DFT results

We ran PET-OMat-S (machine-learned potential) on TiTaCu$_5$Pt (space group #25) and found that its shear modulus (Hill average) is 52.62 GPa, its Young's modulus (Hill average) is 141.7 GPa, its Poisson's ratio (Hill average) is 0.346, its longitudinal speed of sound in a polycrystal is 4.494 km/s, its transverse speed of sound in a polycrystal is 2.179 km/s and its elastic Debye temperature is 303.3 K.

When In$_2$Ga$_3$P$_3$Sb$_2$ (space group #160) is calculated with PET-OMAD-S (machine-learned potential), the shear modulus (Hill average) is 26.62 GPa, the Young's modulus (Hill average) is 69.11 GPa, the elastic constant C11 is 92.61 GPa, the elastic constant C12 is 38.05 GPa, the elastic constant C13 is 33.85 GPa and the elastic constant C33 is 118.0 GPa.

We ran MACE-MPA-0 (machine-learned potential) on Li$_9$Zn$_2$ (space group #12) and found that its shear modulus (Hill average) is 8.56 GPa, its Young's modulus (Hill average) is 22.81 GPa, its Poisson's ratio (Hill average) is 0.333, its longitudinal speed of sound in a polycrystal is 4.510 km/s, its transverse speed of sound in a polycrystal is 2.257 km/s and its elastic Debye temperature is 291.1 K.

When B$_7$N$_4$P$_3$ (space group #119) is calculated with PET-MAD-S 1.6 (machine-learned potential), the shear modulus (Hill average) is 216.0 GPa, the Young's modulus (Hill average) is 502.1 GPa, the elastic constant C11 is 486.0 GPa, the elastic constant C12 is 70.49 GPa, the elastic constant C13 is 152.6 GPa and the elastic constant C33 is 520.5 GPa.